{"compound": "interstitially incorporated Rh in amorphous HfAl2O5", "system": "charge +3, mean over cells' lowest sites", "method": "r²SCAN", "remark": "this method missed its lab check; a learned potential made the glass", "distance from Rh to its nearest atom [Å]": 1.98}
{"compound": "amorphous Ga-Zn oxide (Ga:Zn = 5:1)", "system": "Ga atom (neighbours O at 1.83, 1.84, 1.86 and 1.87 Å; nearest metal Ga at 2.88 Å; 2.1 Å from the defect) at an O vacancy (charge +2; the missing O was bonded to 4 Ga; nearest metals Ga at 2.0 Å, Ga at 2.1 Å, Ga at 2.3 Å, Ga at 2.4 Å and Ga at 3.6 Å)", "method": "LAK ΔSCF on r2SCAN geometries", "remark": "not checked against measurements; a learned potential made the glass; without the cell's charged background, about 0.2 eV higher per unit of positive charge", "core-level Ga 2p binding-energy shift (relative to its element's mean in the defect-free film) [eV]": 0.57}
{"compound": "pristine Al(111)", "system": "ordered monolayer of the phosphonic acid C6H2F5O3P (R-PO(OH)2 → RPO3H* + ½ H2, R = pentafluorophenyl), 2.9 molecules per nm², 1 per cell", "method": "BEEF-vdW on rev-vdW-DF2 geometries", "remark": "not checked against measurements", "work function of the uncoated surface [eV]": 4.26}
{"compound": "non-crystalline In–Ga–Zn oxide with [In]:[Ga]:[Zn] = 2:3:1", "system": "O atom (bonded to 2 In and 1 Ga at 1.84 to 2.15 Å), defect-free, quenched sample 7", "method": "r²SCAN", "remark": "such values missed their lab check; a learned potential made the glass", "quadrupole coupling C_Q of ¹⁷O [MHz]": 5.03, "field-gradient asymmetry η": 0.51}
{"compound": "cubic diamond (C)", "system": "platinum at a substitutional site, charge -1, spin 3/2, about Td symmetry, nucleus: C with 4 C at 1.49 to 1.56 Å, 2.59 Å from the atom with the most spin, mean of 12 alike", "method": "DD-PBE0 on HSE06 geometries", "isotropic ¹³C hyperfine coupling a [MHz]": -1.28, "axial ¹³C hyperfine coupling b (A∥ = a + 2b) [MHz]": 0.48, "net spin on the atom (in its Voronoi cell) [electrons]": 0.017}
{"compound": "gas-phase reaction Pt(OH)F5 + H2O → Pt(OH)2F4 + HF", "method": "CCSD(T)//ωB97X-D3(BJ)", "remark": "the same calculation in ωB97M-V missed its lab check on transition metals' reaction enthalpies; a large T1 diagnostic; strong spin-orbit coupling is left out", "reaction enthalpy at 298 K [kJ/mol]": -77.1}
{"compound": "ordered Hf0.5Zr0.5O2", "space_group": "P-1, triclinic", "system": "tungsten at the hafnium position, an ordered alloy, in the growth that favours it most, with chemical potentials relative to the elements of 0 eV for W and -5.11 eV for Hf", "method": "r2SCAN with HSE06 band edges", "remark": "not checked against measurements", "formation energy with Fermi level at valence band top (charge -4) [eV]": 21.35}
{"compound": "Ti3SiC2", "space_group": "P63/mmc, hexagonal", "system": "tantalum at the titanium position, the lowest of the inequivalent sites", "method": "RPBE on r2SCAN geometries", "remark": "not checked against measurements", "solution energy (against bulk Ta and bulk Ti) [eV]": 0.06}
{"compound": "a Ga vacancy near the interface of pseudomorphic Al0.25Ga0.75N on GaN(0001)", "system": "1.6 Å into the Al0.25Ga0.75N from interface 1, the Ga face, (0001), of GaN against Al0.25Ga0.75N, at a site bonded to 4 N", "method": "HSE06", "remark": "one site in one model", "net spin moment (charge state -1) [μB]": 2, "shortest distance across the vacancy, N-N (charge state -1) [Å]": 3.48, "largest Hirshfeld spin of one atom, on N (charge state -1) [μB]": 0.74}
{"compound": "a-InGaZnO4 (low density, 5.24 g/cc)", "system": "Zn atom (with a share of the trapped electrons; neighbours O at 2.05, 2.05 and 2.08 Å; nearest metal Ga at 2.59 Å; 1.52 Å from the defect) at an O vacancy with one H 2.4 Å away (charge -1; as H on metal; the missing O was bonded to 1 Ga and 2 Zn; the metals nearest to the vacant site are Zn at 1.5 Å, Ga at 1.6 Å, Zn at 1.6 Å, Zn at 3.5 Å and Ga at 3.6 Å)", "method": "HSE06 on r2SCAN geometries", "remark": "such values missed their lab check; a learned potential made the glass; metals trap two of the electrons, and in HSE06 such forms are almost never as stable as charge +1", "quadrupole coupling C_Q of ⁶⁷Zn [MHz]": -18.4, "field-gradient asymmetry η": 0.19}
{"compound": "TiN(001)–amorphous HfO2–TiN(001) junction", "system": "added N atom (bonded to 3 Hf at 2.01 to 2.21 Å and 1 Ti at 2.37 Å; 2.4 Å into the amorphous HfO2 from the electrode's outer plane) at N on O's site (2.4 Å into the amorphous HfO2 from the electrode's outer plane) in a stack", "method": "r²SCAN", "remark": "one small model of the interface; the stack has a lower, rebuilt form; includes a wider rearrangement of the stack", "Bader charge of N (ground state) [e]": -1.73, "gain of electrons on the atom with a core hole (in the bands within about 1 eV of the Fermi level)": 0.00}
{"compound": "ZrO2 in the tetragonal P42/nmc phase with 3.12% zinc and 3.12% tungsten substitution on the cation sublattice", "system": "stress-free, one quasi-random Zr30ZnWO64 cell", "method": "r2SCAN+rVV10", "mean bond length of W [Å]": 1.880}